DFT results

Compound & Theory & Remark & Result \\
\hline
β-(In0.125Ga0.875)2O3/β-(Al0.75Ga0.25)2O3 interface on a (010) β-Al1.25In0.25Ga0.5O3 substrate & a dielectric-dependent hybrid+SOC & this method failed a lab check: barrier for holes & VBM of β-(In0.125Ga0.875)2O3 relative to β-(Al0.75Ga0.25)2O3 0.137 eV \\
Ge/MgS0.9375Te0.0625 on GaAs(110) & HSE06+SOC & - & VBM of Ge relative to MgS0.9375Te0.0625 2.46 eV; computed band gap of Ge 0.711 eV; computed band gap of MgS0.9375Te0.0625 3.64 eV \\
β-Al0.5In0.25Ga1.25O3/β-Al1.5Ga0.5O3 on β-Al1.5In0.25Ga0.25O3(010) & a dielectric-dependent hybrid+SOC & this method failed a lab check: barrier for holes & VBM of β-Al0.5In0.25Ga1.25O3 relative to β-Al1.5Ga0.5O3 0.291 eV \\
NaSbO3/AgSbO3 interface on a (001) SrTiO3 substrate & a dielectric-dependent hybrid+SOC & - & VBM of NaSbO3 relative to AgSbO3 -1.40 eV; computed band gap of NaSbO3 3.31 eV; computed band gap of AgSbO3 0.999 eV \\
AlGaN (12.5% Al)/GaN interface on a (0001) AlN substrate & HSE06+SOC & this method failed a lab check: barrier for holes & VBM of Al0.125Ga0.875N relative to GaN -0.117 eV \\
AlGaN (62.5% Al)/GaN interface on a (10−10) Al0.625Ga0.375N substrate & HSE06+SOC & this method failed a lab check: barrier for holes & VBM of Al0.625Ga0.375N relative to GaN -0.552 eV \\
SrSnO3/AgNbO3 interface on a (001) NdScO3 substrate & a dielectric-dependent hybrid+SOC & - & VBM of SrSnO3 relative to AgNbO3 -1.41 eV; computed band gap of SrSnO3 4.41 eV; computed band gap of AgNbO3 2.22 eV \\
Y0.5Bi0.5ScO3/BiGaO3 interface on a (001) SrTiO3 substrate & a dielectric-dependent hybrid+SOC & - & VBM of Y0.5Bi0.5ScO3 relative to BiGaO3 0.00328 eV; computed band gap of Y0.5Bi0.5ScO3 4.16 eV; computed band gap of BiGaO3 3.19 eV \\
β-Al0.25In0.25Ga1.5O3/β-Al1.5In0.25Ga0.25O3 on β-Al0.75Ga1.25O3(010) & a dielectric-dependent hybrid+SOC & this method failed a lab check: barrier for holes & VBM of β-Al0.25In0.25Ga1.5O3 relative to β-Al1.5In0.25Ga0.25O3 0.245 eV \\
Al0.6875Ga0.3125N/Al0.9375Ga0.0625N on GaN(0001) & HSE06+SOC & this method failed a lab check: barrier for holes & VBM of Al0.6875Ga0.3125N relative to Al0.9375Ga0.0625N 0.0785 eV \\
PbSnO3/Ba0.5Pb0.5Hf0.75Ti0.25O3 interface on a (001) Ba0.5Pb0.5Hf0.75Ti0.25O3 substrate & a dielectric-dependent hybrid+SOC & - & VBM of PbSnO3 relative to Ba0.5Pb0.5Hf0.75Ti0.25O3 0.0131 eV; computed band gap of PbSnO3 3.05 eV; computed band gap of Ba0.5Pb0.5Hf0.75Ti0.25O3 3.72 eV \\
Ge/AlGaAs (81.25% Al) interface on a (110) GaAs substrate & HSE06+SOC & - & VBM of Ge relative to Al0.8125Ga0.1875As 1.13 eV; computed band gap of Ge 0.711 eV; computed band gap of Al0.8125Ga0.1875As 1.96 eV \\